The (001) surface of RaY₂O₂ [I4/mmm, no. 139] was studied in r2SCAN+rVV10, where its surface energy per unit area equals 0.58 J/m^2.
Within r2SCAN, the (112̄) surface of AgMg₂InS₄ [Cm, no. 8] is found to have a surface energy per unit area of 0.53 J/m^2.
Within r2SCAN+rVV10, the (211) surface of Th2Rh2Cd [P4/mbm] is found to have a surface energy per unit area of 1.46 J/m^2.
Within r2SCAN, the (110) surface of MgHgZn₂O₄ [I4̄2m, no. 121] is found to have a surface energy per unit area of 0.95 J/m^2.
Within PBEsol, the (0001) surface of Cu₂HfGa [P6₃/mmc, no. 194] is found to have a surface energy per unit area of 2.13 J/m^2.
Within r2SCAN, the (022̄1) surface of Lu₃Mg₂CrS₈ [R3̄m, no. 166] (remark: may be polar) is found to have a surface energy per unit area of 0.78 J/m^2.
Within r2SCAN, the (001) surface of Hf₄RhHg [P4/mmm, no. 123] is found to have a surface energy per unit area of 1.46 J/m^2.
The (011̄2) surface of MgHfO₃ [R3c, no. 161] was studied in r2SCAN (remark: may be polar), where its surface energy per unit area equals 1.95 J/m^2.
The (100) surface of Cu3HfTe4 [P-43m] was studied in r2SCAN+rVV10, where its surface energy per unit area equals 0.54 J/m^2.
The (100) surface of defect chalcopyrite ZnGa₂Te₄ was studied in r2SCAN, where its surface energy per unit area equals 0.40 J/m^2.
Within r2SCAN, the (101̄1) surface of dhcp Pr is found to have a surface energy per unit area of 0.88 J/m^2.
Within r2SCAN+U, the (100) surface of FePO₄ [Imma, no. 74] is found to have a surface energy per unit area of 0.90 J/m^2.